First-principles data

Formula, Symmetry, Functional, Remark, Total magnetic moment per atom [Bohr magnetons per atom], experiment
TbFeSi, No. 129, DFT (r2SCAN), 4f moments left out, 0.0, saturation moment per atom 1.37 μB (PbFCl type)
Ni3Ga3Ge4, Im-3m, DFT (r2SCAN), -, 0.0, -
Na2AgSb, Cmcm, DFT (r2SCAN), -, 0.0, -
tribarium tungstate, No. 14, r2SCANh, -, 0.0, -
RbLi₁₁TaSb₃S₁₆, No. 2, DFT (PBEsol), -, 0.0, -
PbCdTeO₆, No. 163, r2SCAN+rVV10, -, 0.0, -
KY₂PTe₂, No. 164, r2SCAN+rVV10, -, 0.0, -
Ti3ZnC2, P63/mmc, DFT (r2SCAN), -, 0.0, -
calcium digermanide, No. 164, DFT (r2SCAN), -, 0.0, -
Ca2Y8Th2C15, P2/m, DFT (PBEsol), -, 0.0, -
SrLaGaTiO₆, No. 146, DFT (r2SCAN), -, 0.0, -
Ti₃CuAu₂, No. 51, DFT (r2SCAN), the magnetic order is undecided, 0.0, -
Sc₇PbB₁₂Bi, No. 156, r2SCAN+rVV10, -, 0.0, -
NaLi₂Sb, No. 225, DFT (r2SCAN), -, 0.0, -
antimony selenide, No. 62, HSE06+D3, -, 0.0, -
K₃BiO₃, No. 198, DFT (r2SCAN), -, 0.0, -
Cu₂WMoO₈, No. 2, DFT (PBEsol), -, 0.0, -
CsNbTeO₆, No. 46, hybrid DFT (HSE06), -, 0.0, -
CoGa₅(BO₃)₆, No. 150, DFT (r2SCAN), -, 0.0, -
Ge₁₀Se₁₇F₆, No. 5, r2SCAN+rVV10, -, 0.0, -
Ta2In, P4/nmm, r2SCAN+rVV10, -, 0.0, -
Sr3TaF11, P21/c, r2SCAN+rVV10, -, 0.0, -
NaLi₅BeTe₄, No. 15, optB86b-vdW, -, 0.0, -
Ta₃WNi₂, No. 42, DFT (r2SCAN), -, 0.0, -
Co₂Ni₅Al, No. 123, DFT (r2SCAN), -, 0.8, -
Fe₃Co₇, No. 123, DFT (r2SCAN), -, 2.2, -
La₂FeAlO₆, No. 148, r2SCAN+U, -, 0.0, -
germanium diiodide, No. 176, r2SCAN+rVV10, -, 0.0, -
In₇As₅Te₃, No. 8, r2SCAN+rVV10, -, 0.0, -
Ba₂CdO₃, No. 62, r2SCAN+rVV10, -, 0.0, -
CaTiAl₄, No. 129, DFT (r2SCAN), -, 0.0, -
Si₉O₁₇Te, No. 4, DFT (r2SCAN), -, 0.0, -